First-principles data

Ta$_3$Nb$_3$Co$_4$Cu$_2$ in I4/mmm, No. 139 by HSE06 -> theoretical E$_{gap}$ 0.00 eV
PdFePt5 in Cm by SCAN+rVV10 (remark: doubtful: it includes the strain energy of another functional's geometry) -> ΔH$_{mix}$ relative to PdPt$_6$ (C2/m) and PdFe$_6$ (C2/m) -152.6 meV per atom
Ge4SSe3 in Cmc21, sheet, 2 layers by HSE06 (remark: doubtful) -> IP 5.00 eV
MnCo$_3$Al$_2$ in P4/mmm, No. 123 by PBEsol -> density of states within about 0.2 eV of the Fermi energy 0.567 states/eV per atom, spin polarization near the Fermi level 78.47 %, polycrystalline shear modulus in the Voigt-Reuss-Hill approximation 115.7 GPa, E$_{VRH}$ 291.6 GPa, C$_{11}$ 310.7 GPa, C$_{12}$ 144.7 GPa
InYGa in P-62m by BEEF-vdW -> formation energy from the elements -0.47 eV/atom
AuAlS$_2$ in P2/c, No. 13, (010) slab, 14.1 Å film by r2SCAN+rVV10 -> γ$_{surf}$ 0.57 J/m2
Ti$_2$Si in I4/mcm, No. 140, (100) slab, 12.2 Å film by HSE12s -> theoretical E$_{gap}$ 0.00 eV
Ti$_2$MnFe in Fm-3m, No. 225 by PET-OMat-S (machine-learned potential) -> formation energy from the elements -0.37 eV/atom
HfNiBi in Pmma by rVV10 (remark: doubtful: the average over energy may be far from the value at the Fermi level itself, and can even change the other way) -> density of states within about 0.4 eV of the Fermi energy 0.635 states/eV per atom
AgCu$_4$In in F-43m, No. 216, neutral silver vacancy, 24-atom cell by r²SCAN -> average displacement of first-nearest-neighbor atoms away from the defect site -0.021 angstrom, largest displacement magnitude among host-lattice atoms 0.140 angstrom
Fe2Sn13 in P-1, (001) surface, 15.7 Å film by HSE06 -> theoretical E$_{gap}$ 0.00 eV
Zr$_2$AuAg in I4/mmm, No. 139, (100) slab, 6.3 Å film by HSE06 (remark: doubtful) -> density of states within about 0.2 eV of the Fermi energy 0.926 states/eV per atom
matlockite-type BaFI in P4/nmm, No. 129, (100) slab, 13.8 Å film by AM05 -> E$_{vac}$ − E$_{CBM}$ 0.74 eV
Hf2TaSe6 in R-3, sheet, 1 layer by HSE06+D3(BJ) (remark: doubtful: it includes the strain energy of another functional's geometry) -> formation energy from the elements -1.10 eV/atom
Cu$_2$VS$_4$ in P-42m, No. 111, 2D sheet, 1 layer by r²SCAN -> density of states within about 0.2 eV of the Fermi energy 0.952 states/eV per atom
tricopper germanide in Pm-3m, No. 221, (111) slab, 14.8 Å film by r²SCAN -> density of states within about 0.2 eV of the Fermi energy 0.311 states/eV per atom